Bi6Sb4SeS [C2/m] was studied in PBEsol+D3, where its D(E) averaged from about 0.4 eV below to about 0.4 eV above EF equals 0.487 states/eV per atom. Within r2SCAN meta-GGA, the Si_P defect (next to 1 Nb and 5 Ta) in TaNbP2 [Pc] (substituted fraction x = 1/16) is found to have a ΔE_sub of 1.76 eV. The neutral Va_Ni defect in YNiB4 [I4/mmm] (simulation box of 24 atoms) was studied in r2SCAN meta-GGA, where its D(E) averaged from about 0.4 eV below to about 0.4 eV above EF equals 0.259 states/eV per atom. The (001) facet of Pb4CdS5 [I4/m] (film thickness 5.9 Å) was studied in HSE06 hybrid DFT, where its calculated lowest direct band-gap energy E_dir equals 2.491 eV.